DFT-HSE06 predicts that W on Zn's site in zinc-blende ZnSe (F-43m) has a max. stable charge state q of 2 e and a q_min (lowest stable charge state) of 0.00 e.
DFT-HSE06 gives W substituting for Si in β-SiC a max. stable charge state q of 2 e and a q_min (lowest stable charge state) of 0.00 e.
r2SCAN with HSE06 band edges predicts that interstitial Zn in MgO (Fm-3m) (remark: a further charge may be stable; a lower state may be missing) has a max. stable charge state q of 2 e and a q_min (lowest stable charge state) of 0.00 e.
r2SCAN with HSE06 band edges gives As substituting for Ti in rhombohedral Pb2ZrTiO6 (R3m, rhombohedral) (remark: this method missed its lab check) a max. stable charge state q of 1 e and a q_min (lowest stable charge state) of -1 e.
DD-RSH-CAM predicts that H in an interstitial position in cubic In4AsP3 (P-43m, cubic) (alloy with an ordered atomic arrangement) (remark: a charge may not be stable; a lower state may be missing; a further charge may be stable; this method missed its lab check) has a max. stable charge state q of 1 e and a q_min (lowest stable charge state) of -1 e.
DD-RSH-CAM predicts that Cu on Zr's site in HfZrO4 (P-1) (an ordered alloy) (remark: the carriers may be the host's own; a charge may not be stable; a further charge may be stable; this method missed its lab check) has a max. stable charge state q of 3 e.
DD-RSH-CAM gives interstitial Ru in wurtzite BeO (P63mc) (remark: a lower state may be missing; a further charge may be stable; the carriers may be the host's own; a charge may not be stable; this method missed its lab check) a max. stable charge state q of 5 e.
DFT-HSE06 predicts that a substitutional Re dopant in Si (remark: a charge may not be stable) has a max. stable charge state q of 1 e.
DD-RSH-CAM gives Ru in an interstitial position in alpha-As2Se3 (remark: a lower state may be missing; this method missed its lab check) a max. stable charge state q of 2 e and a q_min (lowest stable charge state) of -2 e.
DFT-HSE06 gives Cu substituting for B in cubic BN (F-43m, cubic) (remark: this method missed its lab check) a max. stable charge state q of 1 e and a q_min (lowest stable charge state) of -2 e.
DFT-HSE06 gives N in an interstitial position in rhombohedral ZnInGaO4 (R3m, rhombohedral) (remark: a lower state may be missing; a further charge may be stable; this method missed its lab check) a max. stable charge state q of 3 e and a q_min (lowest stable charge state) of 0.00 e.
DD-RSH-CAM predicts that Y substituting for Ti in cubic perovskite SrTiO3 (remark: a lower state may be missing; the carriers may be the host's own; a charge may not be stable; a further charge may be stable; this method missed its lab check) has a max. stable charge state q of 1 e.
DFT-HSE06 gives B on Ge's site in GeSi3 (P-4m2) (an ordered alloy) (remark: this method missed its lab check) a max. stable charge state q of 0.00 e and a q_min (lowest stable charge state) of -1 e.
DFT-HSE06 predicts that Gd substituting for Al in corundum (Al2O3) (remark: the carriers may be the host's own; a charge may not be stable) has a max. stable charge state q of 2 e.
r2SCAN with HSE06 band edges gives Sb on Ba's site in tetragonal BaTiO3 (P4mm) (remark: the perfect host is probably unstable at 0 K; a further charge may be stable) a max. stable charge state q of 3 e and a q_min (lowest stable charge state) of 1 e.
DFT-HSE06 gives Mo substituting for Sc in monoclinic ScAl7N8 (Cm, monoclinic) (alloy with an ordered atomic arrangement) a max. stable charge state q of 3 e.
DD-RSH-CAM gives Mn in an interstitial position in rhombohedral GeTe (remark: a lower state may be missing; a further charge may be stable; this method missed its lab check) a max. stable charge state q of 2 e and a q_min (lowest stable charge state) of 0.00 e.
DFT-HSE06 gives vanadium substituting for Y in cubic Y2O3 (24d site, 6-fold O coordination, mean distance 2.28 Å) (remark: a charge may not be stable; a further charge may be stable; this method missed its lab check) a max. stable charge state q of 2 e.
DD-RSH-CAM gives Ni in an interstitial position in 2H-MoSe2 (P6_3/mmc, hexagonal) (remark: a lower state may be missing; a further charge may be stable; this method missed its lab check) a max. stable charge state q of 2 e and a q_min (lowest stable charge state) of 0.00 e.
DD-RSH-CAM gives W in an interstitial position in monoclinic GaAl7N8 (Cm, monoclinic) (alloy with an ordered atomic arrangement) (remark: a lower state may be missing; a further charge may be stable; this method missed its lab check) a max. stable charge state q of 6 e.
DD-RSH-CAM predicts that Pt in an interstitial position in beta-Si3N4 (P6_3/m, hexagonal) (remark: a lower state may be missing; a further charge may be stable; this method missed its lab check) has a max. stable charge state q of 2 e and a q_min (lowest stable charge state) of -2 e.
r2SCAN with HSE06 band edges gives Mg on Ga's site in CuAu-ordered GaAlAs2 (P-4m2) (an ordered alloy) (remark: this method missed its lab check) a max. stable charge state q of 0.00 e and a q_min (lowest stable charge state) of -1 e.
DFT-HSE06 predicts that Hf on Y's site in rhombohedral YOF (R-3m) (remark: this method missed its lab check) has a max. stable charge state q of 1 e.
r2SCAN with HSE06 band edges gives S on N's site in Ta3N5 (Cmcm) (on the 8f site with 3 Ta neighbours at a mean 2.01 Å) (remark: a further charge may be stable; this method missed its lab check) a max. stable charge state q of 1 e and a q_min (lowest stable charge state) of 0.00 e.